Simulation summary

Formula; System; Method; Remark; Result
SiF(CH3)2* → SiFCH3* + CH3* on Ru(0001); -; optB88-vdW//rev-vdW-DF2; not checked against measurements; reaction energy with each species adsorbed separately -0.35 eV
otherwise hydrogen-covered silicon (110) surface; reaction Br* + H* → HBr(g) (recombinative desorption) at two bonded surface atoms (Si-Br and Si-H), 1.25 nm² cell; r2SCAN+rVV10; not checked against measurements; "net reaction energy to the desorbed, separated products 3.17 eV; energy change of reaction up to the adsorbed products 2.81 eV; E_des of the gaseous product 0.36 eV"